Calculated properties

According to DFT-LDA, the (010) surface of Lu2S2Te (Immm) (13.1 Å film) has a VBM depth below vacuum of 5.66 eV. According to DFT-LDA, a neutral S-on-Ge antisite defect (SGe) in Y8Ge3PS4 (R-3m, no. 166) (32-atom supercell, elemental reference states) (remark: doubtful: it includes the strain energy of another functional's geometry) has a formation energy E_f of -2.67 eV. At the r2SCAN meta-GGA level, InGa3N2As2 (Cm, no. 8) shows an E_f of 0.00 eV per atom. At the SevenNet-0 (machine-learned potential) level, a neutral Pt vacancy (site 2 of 4) in HfPt9Sn2 (P4/mmm) (24-atom cell, from the pure elements) shows a formation energy E_f of 0.41 eV. At the r2SCAN meta-GGA level, the (010) surface of Bi2InS4I (C2/m) (3.9 Å film) shows a CBM depth below vacuum of 4.05 eV. At the r2SCAN meta-GGA level, a neutral Pd vacancy defect (VPd) (site 5 of 5) in PtPd12In3 (P4/mmm, no. 123) (32-atom supercell, elemental reference states) shows a formation energy E_f of 1.09 eV. According to DFT (PBEsol), In at the Al position (In_Al) in V6MoAl (Pm-3, no. 200) (1 of 4 replaced) has a DOS near EF (about ±0.4 eV) of 1.050 states/eV per atom. At the sX-LDA level, KICl2(001) (C2/c, no. 15) (thickness t = 17.3 Å) shows a calculated minimum vertical band gap of 3.105 eV. At the DFT (PBEsol) level, Sc4Pd2AuIn (R-3m, no. 166) shows a single-crystal elastic constant C33 of 163.8 GPa, a single-crystal elastic constant C44 of 29.20 GPa, a VRH Poisson's ratio of 0.360, a polycrystalline longitudinal sound velocity of 4.426 km s⁻¹, a polycrystalline transverse sound velocity of 2.071 km s⁻¹ and an elastic Debye temperature θD of 260.7 K. At the HSE06 hybrid DFT level, Ag2TeI4 (I4/m, no. 87) shows a calculated band gap of 2.48 eV. According to r2SCAN meta-GGA, Te at the Sb position (TeSb) in K2Li4AsSb (Pmm2, no. 25) (1 of 4 replaced) has a cell length a of 4.591 Å, a unit cell dimension b of 6.809 Å, a c of 6.662 Å, a ⟨d⟩ from the doped site to its 6 NNs of 2.824 Å and a ΔV_atom/V_atom of 2.272 %. At the PET-OMAD-S (machine-learned potential) level, Pt2PdGe (C2/m) shows a mean atomic volume of 14.9 Å3/atom. At the v2-sregTM level, Re at the Pt position (RePt) in Pt3In2 (P63/mmc, no. 194) (1 of 24 replaced) shows a DOS near EF (about ±0.4 eV) of 0.318 states/eV per atom. At the r2SCAN meta-GGA level, a neutral Ag vacancy defect (VAg) in Co4Ni3Ag (P2/m, no. 10) (32-atom supercell, elemental reference states) shows a formation energy E_f of -0.07 eV. According to HSE06 hybrid DFT, Ca3Sn(0001) (P63/mmc, no. 194) (thickness t = 11.1 Å) (remark: doubtful: it includes the strain energy of another functional's geometry) has a surface energy γ of 0.69 J/m2. According to r2SCAN+SOC, a neutral native Cu interstitial (Cu_i) in AuCu6Sn5 (P-6m2, no. 187) (36-atom supercell, elemental reference states) (remark: doubtful: it includes the strain energy of another functional's geometry) has a formation energy E_f of -0.77 eV. According to MEAM (force field), CrCo (Pmma) has a mean atomic volume of 11.3 Å3/atom. At the vdW-DF-C09 level, a sheet of MgMoF6 (C2/m) (2 layers) shows an energy of cleavage of 0.41 J/m2. According to r2SCAN meta-GGA, Mg3ScZr2 (C2/m, no. 12) has a DOS near EF (about ±0.4 eV) of 0.869 states/eV per atom. According to DFT (PBEsol), Cu8LiZn5 (C2/m, no. 12) has a mean atomic volume of 12.1 Å3/atom. At the r2SCAN meta-GGA level, In substituting for Mg in MgHfNiZn (F-43m) (1 in 8) shows a DOS near EF (about ±0.4 eV) of 0.449 states/eV per atom. According to HSE12s, the (101) surface of YPdAs2 (P4/nmm) (11.1 Å film) has a DOS near EF (about ±0.2 eV) of 0.463 states/eV per atom. At the HSE06 hybrid DFT level, a neutral Ge vacancy defect (VGe) (site 5 of 6) in Sn4Ge3 (P1, no. 1) (supercell size: 28 atoms) shows a DOS near EF (about ±0.4 eV) of 0.211 states/eV per atom. According to BEEF-vdW, SrCu(11-20) (R-3m, no. 166) (thickness t = 6.4 Å) (remark: doubtful: it includes the strain energy of another functional's geometry) has a surface energy γ of 0.59 J/m2.